{"formula": "monoclinic YAlSi2O7", "sg": "C2", "xc": "MACE-MPA-0 (machine-learned potential)", "volume [Å³ per atom]": 11}
{"formula": "CdYAsSe", "sg": "R3m", "xc": "PBEsol", "elastic Debye temperature [K]": 137.8}
{"formula": "Ru2NiAl3", "sg": "P-3m1", "case": "+3% biaxial strain in the (0001) plane", "xc": "PBEsol", "density of states within about 0.2 eV of the Fermi level [states/eV per atom]": 0.245, "energy relative to the unstrained cell [meV/atom]": 28.75, "mean in-plane stress, positive in tension [GPa]": 11.57}
{"formula": "tetragonal TiNbMoAl", "sg": "P4mm", "xc": "SevenNet-0 (machine-learned potential)", "shear modulus (Hill average) [GPa]": 25.32, "Young's modulus (Hill average) [GPa]": 72.10, "elastic constant C11 [GPa]": 202.0, "elastic constant C12 [GPa]": 161.7, "elastic constant C13 [GPa]": 150.6, "elastic constant C33 [GPa]": 149.7}
{"formula": "orthorhombic Cs2K2H3Br", "sg": "Pmmm", "xc": "PBEsol", "remark": "doubtful", "hole mass (harmonic mean over directions) [m_e]": 1.906}
{"formula": "orthorhombic Ti4Pt4Pb3Si", "sg": "Amm2", "xc": "PBEsol", "formation energy [eV per atom]": -0.6}
{"formula": "LaMo2B2N", "sg": "I4/mmm", "xc": "LAK", "density of states within about 0.2 eV of the Fermi level [states/eV per atom]": 0.321}
{"formula": "monoclinic KCd2InTe3Se", "sg": "Cm", "xc": "PBEsol", "remark": "doubtful: the cell and its end members may not have kept one structure", "energy of mixing from KCd2InSe4 and KCd2InTe4 in the I-42m structure [meV/atom]": -8.039}